Simulation summary

| crystal | space group | method | remark | result |
|---|---|---|---|---|
| manganese vanadium oxide (Mn5VO12) | #12 | r2SCAN+U+rVV10 | - | bulk-to-shear modulus ratio 1.51; speed of sound (longitudinal) 5.70 km s⁻¹; transverse speed of sound 3.38 km s⁻¹; mean acoustic wave velocity 3.74 km s⁻¹; Θ_D 509 K; κ_min 1.4 W/(m K) |
| monoclinic RDP | #14 | r2SCAN meta-GGA | - | bulk modulus K 26 GPa |
| Sc6Ir5Cu intermetallic | #71 | r2SCAN meta-GGA | - | width of the photon-energy range with hyperbolic dispersion 0.00 eV; absorptive part ε_2 of the interband dielectric function averaged from 800 to 2500 nm 54 |
| Zr2Mn2In intermetallic | #65 | r2SCAN meta-GGA | - | number of electrons in occupied 5p states per In atom 2.5; E_F-referenced center of mass of the occupied In 5p partial DOS -2.75 eV |
| In5IBr4 | C2/m | r2SCAN+rVV10 | - | calculated E_g 1.0 eV |
| NdHo3S6 | P21/m | r2SCAN meta-GGA | - | average electron effective mass 0.72 m_e |
| silver chromium oxide (AgCr2O6) | #2 | r2SCAN+U | - | E_hull 77 meV per atom; mass density 3.80 g/cc |
| MgTiPdIn intermetallic | #99 | r2SCAN meta-GGA | - | real part of the relative permittivity at 633 nm 3.0; imaginary part of the dielectric function at 633 nm 21 |
| Pd2Pt intermetallic | #139 | r2SCAN meta-GGA | - | CIE 1976 lightness 88; a* value 1; CIELAB yellow-blue coordinate b* 3; CIE 1976 a,b chroma 4 |
| CrCo5 intermetallic | #12 | r2SCAN meta-GGA | - | DOS(E_F) 0.99 per eV per atom |
| Ca12Ag6In intermetallic | #204 | r2SCAN meta-GGA | - | number of electrons in occupied 4d states per Ag atom 9.9; E_F-referenced center of mass of the occupied Ag 4d partial DOS -5.11 eV; number of electrons in occupied 5s states per In atom 1.7; E_F-referenced center of mass of the occupied In 5s partial DOS -4.99 eV; number of electrons in occupied 5p states per In atom 3.9; E_F-referenced center of mass of the occupied In 5p partial DOS -1.06 eV |
| La4SbAsS2 | #10 | r2SCAN+rVV10 | - | stiffness coefficient c46 23.2 GPa |
| Au2BaGeTe2Se2 | #5 | r2SCAN+rVV10 | elastically unstable | mass density 6.99 g/cc |
| C4H5NO3 | #19 | r2SCAN+rVV10 | - | main component V_zz of the EFG tensor at N 9.30 ×10²¹ V/m²; η_Q(N) 0.89; absolute value of the nuclear quadrupole coupling constant of nitrogen 4.60 MHz; highest N NQR frequency 4.47 MHz |
| K2SrVB5O12 | P21 | r2SCAN shifted to the HSE06 gap | - | optical absorption edge at 1 μm⁻¹ (direct transitions only) 5.70 eV; calculated optical absorption onset relative to E_g 0.02 eV; optical absorption edge at 10 μm⁻¹ (direct transitions only) 5.71 eV; direct contribution to the absorption coefficient at 589 nm 0.00 per μm; ideal solar conversion efficiency of a 0.5 micron thick PV cell without phonon-assisted absorption 0.0 % |
| zirconium silver boride (ZrAgB) | #160 | r2SCAN meta-GGA | - | atomic volume 15 Å³/atom |
| cesium monosilicide | #218 | r2SCAN shifted to the HSE06 gap | - | n_∞ 2.56; high-frequency dielectric constant 6.58; 589 nm refractive index 3.17; optical absorption edge at 1 μm⁻¹ (direct transitions only) 2.18 eV; calculated optical absorption onset relative to E_g 0.04 eV; optical absorption edge at 10 μm⁻¹ (direct transitions only) 2.52 eV |
| erbium nickel germanide (ErNiGe2) | #63 | r2SCAN meta-GGA | - | ρ × λ (worst axis) 23.3 ×10⁻¹⁶ Ω m² |
| potassium strontium protactinium selenide (K2SrPaSe4) | #10 | r2SCAN+rVV10 | - | m_e* (DOS) 6.3 m_e; effective density of states for electrons at T = 300 K 4e+20 cm⁻³; gap to the next-higher conduction band in the same spin channel 0.10 eV; valence band DOS mass 24 m_e; 300 K effective density of valence-band states N_V 3e+21 cm⁻³; energy separation to the next valence band of the same spin 1.47 eV |
| zinc thiogallate | #166 | r2SCAN+rVV10 shifted to the HSE06 gap | - | n(E ⊥ c) at 589 nm 2.51; refractive index along the c axis at 589 nm 2.65 |
| Eu2SrSbI3 | #123 | HSE06 hybrid DFT | - | calculated E_g 1.1 eV |
| thallium yttrium neptunium oxide (Tl2YNpO6) | #225 | r2SCAN meta-GGA | - | number of electrons in occupied 6s states per Tl atom 1.8; mean energy of the filled thallium 6s states measured from the valence band edge -3.14 eV; number of electrons in occupied 6p states per Tl atom 0.5; mean energy of the filled thallium 6p states measured from the valence band edge -3.27 eV; number of electrons in occupied 4d states per Y atom 1.2; mean energy of the filled yttrium 4d states measured from the valence band edge -3.64 eV |
| caesium calcium bromide | #140 | r2SCAN+rVV10 | - | average electron effective mass 0.48 m_e |
| MgCu4Au5 intermetallic | #123 | r2SCAN meta-GGA | - | stiffness coefficient c11 140 GPa; stiffness coefficient c12 137 GPa; stiffness coefficient c13 132 GPa; stiffness coefficient c33 153 GPa; stiffness coefficient c44 67.5 GPa; stiffness coefficient c66 73.4 GPa |